DFT results

monoclinic BaNpP₂O₈ in C2/c, neutral vacant barium site (VBa), 48-atom host supercell, chemical potentials taken from the elemental phases; MACE-MPA-0+D3(BJ) (machine-learned potential); E_form: 7.95 eV